Calculated properties

Crystal, Symmetry, System, Functional, Remark, Result
LaBiSe4, P4/nmm, -, r2SCAN+D4, -, average volume per atom 25.1 Å³/atom
Ti6AgAu, "Pm-3, no. 200", -, r2SCAN meta-GGA, -, average volume per atom 16.6 Å³/atom
olivine-type LiInSiO4(010) slab, -, -, r2SCAN meta-GGA, may be polar, surface energy σ 1.47 J/m2
ordered CdTe0.5Se0.5, "P3m1, no. 156", -, r2SCAN+rVV10, -, average volume per atom 31.4 Å³/atom
LiMgAl3TiSi2O12, "P2_1, no. 4", -, r2SCAN meta-GGA, -, shear modulus G 58 GPa; modulus of elasticity 138 GPa
CaSn(SO4)3, "R3, no. 146", -, r2SCANh, -, magnetic moment per atom 0.00 μB per atom
WIr(010) slab, "Pnma, no. 62", -, r2SCAN meta-GGA, "on (010), O next to W, H to Ir", "E_ads(dissociated H2O, adjacent fragments, r2SCAN) -1.26 eV"
Cs2Rb2Ge4Nb2O15, C2, -, r2SCAN meta-GGA, -, weighted surface energy of the Wulff shape 0.36 J/m2; largest {hkl} Wulff area fraction 69 %
Ni6Cu2N, "Fm-3m, no. 225", -, r2SCAN meta-GGA, -, E_form 0.01 eV atom⁻¹
ScIrS3, "R-3, no. 148", -, r2SCAN meta-GGA, -, E_form -1.25 eV atom⁻¹
Mg2Ir3Si, P63/mmc, -, r2SCAN meta-GGA, -, average volume per atom 15.3 Å³/atom
Ni9Rh2O13(100) slab, "C2/m, no. 12", slab: large, r2SCAN meta-GGA, -, ΔE_ads(H2O) at the r²SCAN level -1.15 eV; ΔE_ads(NH3) at the r²SCAN level -1.60 eV; r2SCAN adsorption energy difference (H2O minus NH3) 0.45 eV
MgAl2GeP4, "Pmn2_1, no. 31", -, "derived from HSE06, and from the study of doping limits (r2SCAN, against HSE06's band edges)", -, separation of the n-type and p-type Fermi-level pinning energies 0.71 eV
dolomite-type SrSn(BO3)2, "R-3, no. 148", -, r2SCAN meta-GGA, -, bulk modulus B0 118 GPa
Cu3SiTe4, "I-42m, no. 121", -, HSEsol, -, magnetic moment per atom 0.00 μB per atom
NaZr4Ga2N2, P3m1, -, r2SCAN+rVV10, -, magnetic moment per atom 0.00 μB per atom
Y3As2O, "P4/nmm, no. 129", -, r2SCAN meta-GGA, -, theoretical band-gap energy 0.00 eV
ordered Sn0.2Ge0.8(121) slab, "I4_1/a, no. 88", -, r2SCAN+rVV10, -, surface energy σ 1.16 J/m2
Bi2Sb2TeSe5(001) slab, "P2/m, no. 10", -, r2SCAN+rVV10, -, surface energy σ 0.15 J/m2
Li8Cd4InSn2SbTe16, Pm, no spin, r2SCAN+rVV10, -, average volume per atom 31.9 Å³/atom
CaPd3Se4(110) slab, "Pm-3n, no. 223", -, r2SCAN meta-GGA, -, surface energy σ 0.58 J/m2
Hg26SiCS26, "F-43m, no. 216", spin-unpolarized, HSEsol, -, theoretical band-gap energy 0.18 eV
KCa2Au4, "I4/mmm, no. 139", -, DFT (PBEsol), -, average volume per atom 23.8 Å³/atom
CdAl3PbAs5, "R3m, no. 160", "neutral Cd vacancy (V_Cd), Cd-rich", r2SCAN meta-GGA, -, E_form 0.03 eV